We ran r²SCAN ΔSCF on r²SCAN+rVV10 geometries on a surface Zr atom (bonded to 4 O, and to Cl of the adsorbate; 0.5 Å below the adsorbate-free surface's top heavy atom) beside reacted MoO2Cl2 (split into ClMoO2 (on O and Zr) and Cl (on Zr)) on bare monoclinic ZrO2(001) (coverage 0.93 per nm²) (remark: its lab check passed, but had no case like this; the surface is metastable, as it has a lower form; other products may be lower; less sure for a transition metal in a compound) and found that its zirconium 3d5/2 core-electron binding energy shift (ΔCEBE) from the same level in the substrate is 0.10 eV, its initial-state Zr 3d5/2 chemical shift referenced to the substrate signal is -0.02 eV and its final-state component of the Zr 3d5/2 CLS (referenced to the substrate line) is 0.12 eV.